Task: estimate the BEEF-vdW on rev-vdW-DF2 geometries result for an ordered monolayer of the phosphonic acid C4H11O3P (R-PO(OH)2 → RPO3H* + ½ H2, R = butyl) on clean titanium (0001) surface (remark: not checked against measurements; r2SCAN+rVV10's magnetism here may be an artefact; a small difference, which magnifies errors; at one density or more, without spin, though the layer may be magnetic; at one density or more, a packing that reacted further is lower, so the layer may not last).
Answer: reaction energy per additional molecule as coverage goes from 3.37 to 3.85 nm⁻² (negative if favourable) -2.9 eV

Task: estimate the r2SCAN+rVV10//rev-vdW-DF2 result for AlCpI2 adsorbed on Al-terminated NiAl(100) (remark: the same calculation in rev-vdW-DF2 missed its lab check on binding energies; an adsorbate's ring lies on the surface, and has nearly left its metal).
Answer: free energy of adsorption with harmonic vibrational contributions at 200 °C and 10 Pa -2.01 eV, free energy of adsorption with harmonic vibrational contributions at 300 °C and 10 Pa -1.69 eV and free energy of adsorption with harmonic vibrational contributions at 400 °C and 10 Pa -1.37 eV

Q: What does PBEsol ΔSCF on r2SCAN+rVV10 geometries give for a Cl atom (bonded to Al of the surface) of reacted NbCl5 (split into Cl4Nb (on Al and O) and Cl (on Al)) on bare (0001) surface of α-Al₂O₃ (adsorption density 0.73 nm⁻²) (remark: not checked against measurements; other products may be lower)?
A: The Cl 2p3/2 core-electron binding-energy shift relative to molecular NbCl₅ in the gas phase, Cl bound to Nb, mean over 5 atoms is -2.78 eV.

Q: What does ωB97M-V//ωB97X-D3(BJ) give for gaseous Fe(chd)(CO)3 (name: tricarbonyl(1,3-cyclohexadiene)iron)?
A: The Fe 3d AO contribution to the ionized MO (vertical ionization) is 54 %, the C 2p AO contribution to the ionized MO (vertical ionization) is 31 %, the O 2p AO contribution to the ionized MO (vertical ionization) is 7 % and the r_rms (ionized orbital, vertical ionization) is 1.6 Å.

Q: What does LAK on r2SCAN geometries give for an O atom (bonded to 2 In, 1 Ga and 1 Zn at 1.88 to 2.25 Å) in amorphous indium gallium zinc oxide with an atomic ratio of In:Ga:Zn = 5:1:6 (no defects, quench #6) (remark: such values missed their lab check; a learned potential made the glass; the sign means little, as η is near 1)?
A: The ¹⁷O quadrupolar coupling constant C_Q is 1.71 MHz.

Q: What does rev-vdW-DF2 give for H₂O₂* → OOH* + H* on Mo(110) already carrying 10.7 × 10¹⁴ O adatoms/cm² (supercell area of 1.12 nm²) (remark: this method missed its lab check on clean surfaces' barriers; the layer rearranges into a lower form than its reference; a bond is so stretched that an adsorbate may be little more than its pieces; a pose with a barely broken bond is lower; includes a transfer of charge that depends on the cell, and is probably overstated; an adsorbed state may be short-lived; the layer has a lower arrangement that the search missed; only an estimate, as no saddle converged)?
A: The reverse barrier height, Eb,rev, from products at infinite separation on the surface is 2.04 eV.

Task: estimate the PBEsol on HSE06 geometries result for Ta on Ga's site in zinc-blende GaAs (F-43m) (charge 0, spin 1, about Td symmetry, nucleus: Ta with 4 As at 2.52 Å, part of the defect and with the most spin).
Answer: site spin magnetisation (Voronoi-cell integration) 1.320 electrons

Task: estimate the r2SCAN+rVV10 result for a C atom (bonded to 2 H, C and Ru) of intact adsorbed RuCpEt(CO)2 on clean TiN(100) (adsorption density 0.86 nm⁻²).
Answer: length of the C–H bond 1.10 Å, C–C bond length 1.52 Å, length of the C–Ru bond 2.15 Å and height relative to the topmost heavy atom of the surface before adsorption 3.1 Å

Task: estimate the HSE06 ΔSCF on r2SCAN+rVV10 geometries result for a C atom (bonded to H, O and 2 C; one of 4 alike) of intact adsorbed Ti(OiPr)4 on bare β-Si₃N₄ (0001) surface (adsorption density 0.67 nm⁻²) (remark: not checked against measurements; the surface is metastable, as it has a lower form).
Answer: core-level C 1s binding-energy shift (relative to C bonded to H, O and 2 C in gaseous Ti(OiPr)4) 0.65 eV

Task: estimate the rev-vdW-DF2 result for the SiH₂Cl₂* → SiHCl₂* + H* reaction on Ru-precovered (16.5 Ru/nm²) RuSi(110) of CsCl type with Ru/Si termination (supercell area of 0.97 nm²) (remark: not checked against measurements; the program warned about an electronic state; an adsorbed state may be short-lived; it may split as it lands; the surface itself rearranges).
Answer: ΔE_rxn (species adsorbed separately) -2.11 eV

Task: estimate the r2SCAN meta-GGA result for an additional Ir atom in organosilicate glass (SiCOH) with a 25% fraction of CH₂ bridging groups (ensemble mean over amorphous models, lowest-energy site in each) (remark: not checked against measurements; the glass is a bond-switching model; an electronic state is unsure; inside a band).
Answer: (+2/+3) thermodynamic transition level above the valence band edge -1.00 eV and (+1/+2) thermodynamic transition level above the valence band edge -0.80 eV

Task: estimate the r2SCAN meta-GGA result for substitutional gold on the molybdenum site (AuMo) in Al1 Mo3 (Pm3̄n, no. 223) (Δμi ≤ 0 and vacancy E_f ≥ 0 as the only bounds on the rich limits, no limits from other compounds) (remark: not checked against measurements).
Answer: defect formation energy of dissolved Au, Mo-rich chemical potentials, bulk Au reference 1.83 eV and defect formation energy of dissolved Au, Al-rich chemical potentials, bulk Au reference 1.49 eV

Task: estimate the r2SCAN meta-GGA result for Mn on Al's site in IrAl (Pm-3m).
Answer: Mn Bader charge 0.96 e, Mn site moment, m(Mn) 3.84 Bohr magnetons, relaxation volume ΔV_rel 1.3 Å^3, minimum Mn-Ir distance 2.63 Å and minimum Mn-Al distance 2.97 Å

Q: What does RPBE//rev-vdW-DF2 give for the reaction SiBrCl* → SiCl* + Br* on Si-terminated ZrSi2(021) (axes c < a < b)?
A: The activation energy from the adsorbed reactant is 0.40 eV.

Q: What does RPBE//r2SCAN+rVV10 give for the removal of one surface atom as SiCl4(g) on Si(111), with one OH on each top Si atom, after replacing 7.8 OH per nm² by Cl (1.15 nm² cell) (remark: not checked against measurements; an upper bound; its electronic state is in doubt)?
A: The E_removal (easiest site found, any ligands from the surface) is 4.55 eV.

Q: What does rev-vdW-DF2 give for MoH2(NH3)Cp2 adsorbed on Mo/N-terminated β-Mo2N(001) (remark: an adsorbate's ring lies on the surface, and has nearly left its metal)?
A: The Mo-N bond length of the adsorbed species is 2.28 Å.

Q: What does r2SCAN meta-GGA give for an O atom (of a hydroxyl; neighbours In at 2.19 Å (which has 6 O), In at 2.32 Å (6 O), In at 2.43 Å (7 O); H at 0.976 Å; 0.98 Å from the defect) at interstitial H (charge +1; as a hydroxyl; nearest metals In at 2.4 Å, In at 2.7 Å, In at 2.7 Å, In at 2.8 Å and In at 2.8 Å) in non-crystalline In₂O₃ (remark: not checked against measurements; a learned potential made the glass; without the cell's charged background, about 0.2 eV higher per unit of positive charge; with the core hole its sign may differ)?
A: The O 1s binding energy shift in the initial-state approximation, relative to the O mean in the pristine film is 0.65 eV and the initial-state O 1s core-level binding energy shift relative to the same atom in the defect-free structure is 1.10 eV.

Task: estimate the RPBE//PBE0-D3(BJ) result for the gas-phase reaction CH2CCHNCH2 → CH2CCH + CH2N (remark: not checked against measurements).
Answer: ΔH_298K of reaction 244.2 kJ mol⁻¹

Q: What does RPBE give for Cl diffusion along the coincidence interface of W(001) with TiN(001) (lattices matched 8:9 by surface cells, in-plane rotation 45°, TiN lattice strained to fit by -0.2% and -0.2%) (remark: the same calculation in r2SCAN missed its lab check; an idealized interface; may depend on the cell's width)?
A: The activation energy Q for diffusion parallel to [1̄00], incl. any defect formation is 2.61 eV, the change in diffusion activation energy from bulk to boundary (direction of lowest activation energy) is -1.26 eV and the activation energy in the easiest direction minus the bulk value, plus the segregation energy is -5.00 eV.

Task: estimate the HSE06 ΔSCF on r2SCAN+rVV10 geometries result for a surface Hf atom (bonded to 5 O, and to S of the adsorbate; 0.8 Å below the adsorbate-free surface's top heavy atom) beside intact adsorbed H2S on bare, unpassivated (001) surface of the monoclinic polymorph of HfO₂ (adsorption density 0.95 nm⁻²) (remark: its lab check passed, but had no case like this; the surface is metastable, as it has a lower form; its calibration, in a metal, may not carry over; at best metastable, as a reacted form is lower; less sure for a transition metal in a compound).
Answer: Hf 4f7/2 binding energy (referenced to the vacuum level of the adsorbate-free surface, calibrated to one measured line) 22.10 eV

Q: What does harmonic transition-state theory on r2SCAN+rVV10//rev-vdW-DF2 give for the reaction Ru(CH2CHCH2)2(cod)* + O* → Ru(CH2CHCH2)(CH2CHCH)(cod)* + OH* on Ru(0001) precovered with 7.5 O per nm² (1.59 nm² cell, cod: 1,5-cyclooctadiene) (remark: the same calculation in rev-vdW-DF2 missed its lab check on clean surfaces' barriers; may be too fast, as any rise to the separated fragments isn't counted)?
A: The common logarithm of the rate constant of the forward reaction in s⁻¹ per site, at 200 °C and unit coverages is -2.7, the common logarithm of the rate constant of the forward reaction in s⁻¹ per site, at 300 °C and unit coverages is -0.1 and the common logarithm of the rate constant of the forward reaction in s⁻¹ per site, at 400 °C and unit coverages is 1.8.

Q: What does RPBE-D3//r2SCAN+rVV10 give for ZrCl4 adsorbed on AlN(10-10), with one NH2 on each top Al and one H on each top N (coverage 1.08 per nm², intact) (remark: not checked against measurements)?
A: The E_ads (negative for stable adsorption) is -1.94 eV.

Q: What does r2SCAN with semicore states give for an In atom (bonded to 5 O at 2.12 to 2.21 Å) in amorphous In-Ga-O with In:Ga = 2:1 (no defects, quench #6) (remark: such values missed their lab check, which had only other elements; a learned potential made the glass)?
A: The nuclear quadrupole interaction constant C_Q(¹¹⁵In) is 418 MHz.

Q: What does r2SCAN on r2SCAN+rVV10 geometries give for an M-phase (P21/c) HfO₂ (1̄11) film with 6 layers of metal ions and vacuum on both sides (with 2 H2O taken up on each face, doped with 1 La for Hf and 1 interstitial H per 44 Å² cell, dopants in the second cation layer) (remark: not checked against measurements; sensitive to the arrangement of H)?
A: The change in vacuum-level offset upon doping (face nearer the dopants minus far face) is -0.25 eV.

Task: estimate the DFT-LDA result for orthorhombic antipolar Hf₀.₅Zr₀.₅O₂ (space group No. 61, Pbca) containing yttrium on 6.25% and tungsten on 3.12% of its cation sites (zero stress, one Zr₁₅Hf₁₄Y₂WO₆₄ special quasirandom structure (SQS)) (remark: not checked against measurements).
Answer: pseudocubic short-axis length 4.981 Å, median of the three pseudocubic lattice parameters 5.030 Å and longest pseudocubic lattice parameter 5.201 Å

Q: What does ωB97X-D3(BJ) give for the gas-phase SiCl₃CH₃ + Al(CH₃)₃ ligand-exchange product complex before dissociation into SiCl₂(CH₃)₂ and Al(CH₃)₂Cl (spin multiplicity 1)?
A: The relative entropy at 298 K and 1 bar (vs. separated reactants) is -161.3 J/(mol K), the Cl–Al bond length (additional bond between the reactants) is 2.54 Å, the Mayer bond order (MBO) of the additional Cl–Al bond linking the reactants is 0.35 and the q_Hirshfeld (first reactant fragment) is -0.01 e.

Q: What does harmonic transition-state theory on rev-vdW-DF2 give for the reaction Hf(CH3O)(MeCp)2(CH3)* + H* → Hf(CH3O)(MeCp)2* + CH4* on Si-terminated HfSi(210) (axes b < c < a) (remark: this method missed its lab check on barriers)?
A: The common logarithm of the rate constant of the forward reaction in s⁻¹ per site, at 200 °C and unit coverages is -4.6, the common logarithm of the rate constant of the forward reaction in s⁻¹ per site, at 300 °C and unit coverages is -1.2, the common logarithm of the rate constant of the forward reaction in s⁻¹ per site, at 400 °C and unit coverages is 1.1 and the log10 of the reverse rate coefficient in s⁻¹ per surface site at 300 °C, for unit coverages of the reacting species is -9.9.

Task: estimate the DFT (PBEsol) result for H interface diffusion at the Rh(111) ∥ TaN(0001) CSL interface (WC-type TaN, Ta termination) (lattices matched 16:13 by surface cells, in-plane rotation 13.9°, TaN lattice strained to fit by 1.5% and 1.5%) (remark: the same calculation in r2SCAN missed its lab check; an idealized interface).
Answer: energy penalty for substitutional occupancy by H relative to its most stable state there 1.34 eV and relative energy of interstitial H, referenced to the most stable H state there 0.00 eV

Q: What does DFT-LDA give for polar orthorhombic (Pca21) Hf₀.₅Zr₀.₅O₂ with N on 3.12% of the anion sites and F on 3.12% of the anion sites (zero stress, one Hf₁₆Zr₁₆O₆₀N₂F₂ special quasirandom structure (SQS)) (remark: not checked against measurements)?
A: The lattice parameter a is 5.197 Å, the b is 5.004 Å and the c is 5.030 Å.

Q: What does PBEsol on r2SCAN geometries give for an additional Rh atom in organosilicate glass (SiCOH) with a 25% fraction of CH₂ bridging groups (ensemble mean over amorphous models, lowest-energy site in each) (remark: not checked against measurements; the glass is a bond-switching model; inside a band)?
A: The (+2/+3) thermodynamic transition level above the valence band edge is -1.01 eV.

Q: What does DD-PBE0 give for O-site F in amorphous In-Zn mixed oxide ([In]:[Zn] = 1:5) (on the site of a host O formerly bound to Zn (1.94 Å), Zn (1.94 Å), Zn (2.03 Å) and Zn (2.14 Å)) (remark: a learned potential made the glass; not checked against measurements; one site in one model)?
A: The Fermi level, counted upwards from the conduction band minimum, at which the ion takes two electrons and parts into a neutral O vacancy and a distant ion (charge +1) is 0.45 eV.

Task: estimate the HSE06 on r2SCAN+rVV10 geometries result for polar Pca2₁ Hf₀.₅Zr₀.₅O₂ containing Y on 12.5% of cation sites together with compensating O-site vacancies on 3.12% of O sites ((001) epitaxial film, biaxial strain of +2%, alloy modelled by one Hf₁₄Zr₁₄Y₄O₆₂ SQS, spatially uniform switching where the spacer layers turn polar and the polar layers turn into spacers).
Answer: computed bandgap energy (at the transition state) 5.44 eV